Simulation summary

DFT (PBEsol) gives AlScLa2O6 (R-3) (remark: doubtful: the cell and its end members may not have kept one structure) an energy relative to the composition-weighted average of LaAlO3 and LaScO3 in their R-3c forms of 7.573 meV/atom.